Computed values

compound; method; remark; energy of dissociation at 0 K [eV]
gas-phase dissociation WOCl4(PMe3)⁺ (in loosely held pieces) → WOCl4⁺ + PMe3; ωB97M-V//ωB97X-D3(BJ); not checked against measurements; 3.01